First-principles data

compound	case	method	remark	Arrhenius activation energy for reaction from the adsorbed state (250 °C) [eV]	log k (base 10, k in s⁻¹) for the surface reaction from the adsorbed state at 250 °C	log10 of the reverse rate constant in s⁻¹ at 250 °C	log10 of the probability of reaction per gas-surface collision at 250 °C
amorphous SiO2 film surface with an areal OH density of 4.1/nm²	reaction O-H* + HfCp(NMe2)3 → O-Hf(C5H5)(NMe2)2* + HNMe2 (HfCp(NMe2)3 = (cyclopentadienyl)tris(dimethylamido)hafnium) at a full inhibitor layer of benzotriazole (bound by benzotriazole + OH* → C6H4N3* + H2O; 2.1 per nm²), at a gas pressure of 10 Pa, in a 1.45 nm² simulation cell	transition-state theory on ωB97M-V//r2SCAN+rVV10	not checked against measurements; from a constrained structure, not a true saddle; one patch of a glass that a learned potential made; the slab has a lower form; the top may be a constrained point on the way into the layer; with estimated vibrations	0.35	8.6	3.0	-0.9